DFT results

| crystal | space group | case | theory | result |
|---|---|---|---|---|
| chalcopyrite silver aluminium diselenide | I-42d | uniaxial strain ∥ [110]: -0.8% | r2SCAN | median optical transition energy E_med 5.856 eV; strain-induced change in total energy 0.273 meV atom⁻¹; axial stress under uniaxial loading (tensile positive) -0.436 GPa |
| Ge2O3H2 | R-3 | - | TM | median optical transition energy E_med 9.941 eV |
| Ga4AlP5 | I-4m2 | at 4.5 GPa | r2SCAN | median optical transition energy E_med 5.138 eV |
| YInCu2Te4 | P2/m | - | mBJ | median optical transition energy E_med 3.213 eV |
| CGSe | P4_2/m | - | r2SCAN | median optical transition energy E_med 5.771 eV |
| magnesium metaphosphate | C2/m | - | PBEsol | median optical transition energy E_med 11.80 eV |
| MgB2GeO6 | R-3 | at 8 GPa | PBEsol | median optical transition energy E_med 11.83 eV |
| ScAgS2O8 | C2/m | - | TPSS | median optical transition energy E_med 10.45 eV |